Computed values

ωB97M-V//ωB97X-D3(BJ) gives GeHF₂⁺ formation from gaseous GeHF₃⁺ by neutral loss of F (remark: not checked against measurements) a dissociation energy D_0 of 1.13 eV.
ωB97M-V//ωB97X-D3(BJ) predicts that the gas-phase dissociation HfH(NMe2)⁺ → HfH + NMe2⁺ (remark: not checked against measurements; a ground state's spin is unsure; the ion is taken intact, though it has a lower isomer) has a dissociation energy D_0 of 6.49 eV.
ωB97M-V//ωB97X-D3(BJ) gives loss of Cl⁺ from gas-phase SnCl(NH₂)⁺ leaving neutral Sn(NH₂) (remark: not checked against measurements) a dissociation energy D_0 of 8.06 eV.
ωB97M-V//ωB97X-D3(BJ) predicts that the gas-phase dissociation TaCl4(dmae)⁻ → TaCl4⁻ + dmae (dmae: 2-dimethylaminoethoxo) (remark: not checked against measurements; the double hybrid and the other functionals disagree; a ground state's spin is unsure) has a dissociation energy D_0 of 5.03 eV.